| Formula | Space group | Functional | Density [g/cm³] | Energy above competing phases [meV/atom] |
|---|---|---|---|---|
| lithium vanadium fluoride (LiVF5) | C2/c, monoclinic | r²SCAN+U | 2.96 | 14 |